- (2×1)-O/W(110) with 1/2 ML of O at 3-fold sites, reaction Hf(NMe2)4 → C8H23HfN4* + H* (by C-H scission, on the surface's metal atoms; Hf(NMe2)4 = tetrakis(dimethylamido)hafnium) at a full inhibitor layer of aniline (bound by aniline → C6H6N* + ½ H2; 3.5 per nm²), less one molecule per cell,, 10 Pa gas pressure, 1.70 nm² cell: transition-state theory on rev-vdW-DF2//r²SCAN+rVV10 (remark: not checked against measurements; with estimated vibrations) Arrhenius activation energy E$_{a}$ with the adsorbed state as initial state, T = 250 °C 0.46 eV, log10 of the rate constant from the adsorbed state in s⁻¹ at 250 °C 3.6, log10 of the reactive sticking probability at 250 °C -7.9
- alpha-cristobalite SiO$_{2}$(101) with 4.9 surface NH$_{2}$ sites/nm², reaction N-H* + Hf(NEtMe)4 → N-Hf(NEtMe)3* + HNEtMe (Hf(NEtMe)4 = tetrakis(ethylmethylamido)hafnium), 10 Pa gas pressure, 1.63 nm² cell: transition-state theory on r²SCAN+rVV10 (remark: this method missed its lab check on sticking probabilities; the slab has a lower form; the surface is metastable, as it has a lower form) Arrhenius activation energy E$_{a}$ with the adsorbed state as initial state, T = 250 °C 0.32 eV, log10(ν / s⁻¹) of the reaction out of the adsorbed state at 250 °C 12.2, log10 of the rate constant from the adsorbed state in s⁻¹ at 250 °C 9.1, log10 of the back-reaction rate constant in s⁻¹ at 250 °C 7.4, log10 of the reactive sticking probability at 250 °C -4.4
- clean TiN(100), reaction [C8H17O3P]H* + MoO2Cl2 → [C8H17O3P]MoOCl2(OH)* at a full inhibitor layer of octylphosphonic acid (bound by OctPO3H2 → PC8H18O3* + ½ H2; 5.0 per nm²), less one molecule per cell,, 10 Pa gas pressure, 1.78 nm² cell: transition-state theory on optB88-vdW//r²SCAN+rVV10 (remark: not checked against measurements; a higher saddle may lie on the way; from a constrained structure, not a true saddle; its electronic state is in doubt; the top may be a constrained point on the way into the layer; with estimated vibrations) Arrhenius activation energy E$_{a}$ with the adsorbed state as initial state, T = 400 °C 0.95 eV, log10 of the rate constant from the adsorbed state in s⁻¹ at 400 °C 4.9, log10 of the back-reaction rate constant in s⁻¹ at 400 °C 2.7, log10 of the site-normalised forward rate (s⁻¹) at 400 °C, reverse step neglected -0.9
- HfO$_{2}$(-111) (monoclinic, hydroxylated, terminal OH 2.3/nm², bridging OH 2.3/nm²), reaction [C6H6N]* + HfCl4 → Cl* + [C6H6N]HfCl3 at a full inhibitor layer of aniline (bound by aniline + OH* → C6H6N* + H2O; 4.6 per nm²), 10 Pa gas pressure, 1.31 nm² cell: transition-state theory on optB88-vdW//r²SCAN+rVV10 (remark: not checked against measurements; a higher saddle may lie on the way; an unconfirmed saddle; with estimated vibrations) Arrhenius activation energy E$_{a}$ with the adsorbed state as initial state, T = 250 °C 2.98 eV, log10 of the rate constant from the adsorbed state in s⁻¹ at 250 °C -17.6, log10 of the back-reaction rate constant in s⁻¹ at 250 °C -15.6, log10 of the reactive sticking probability at 250 °C -30.7
- clean Cu(111) surface, reaction Co(CO)3(NO) → Co(CO)3* + NO* at a full inhibitor layer of butanethiol (bound by BuSH → C4H9S* + ½ H2; 6.1 per nm²), 10 Pa gas pressure, 1.48 nm² cell: transition-state theory on rev-vdW-DF2//r²SCAN+rVV10 (remark: not checked against measurements; from a constrained structure, not a true saddle; the inhibitors move aside, over an unknown barrier; with estimated vibrations) Arrhenius activation energy E$_{a}$ with the adsorbed state as initial state, T = 250 °C 3.51 eV, log10 of the rate constant from the adsorbed state in s⁻¹ at 250 °C -21.6, log10 of the reactive sticking probability at 250 °C -36.6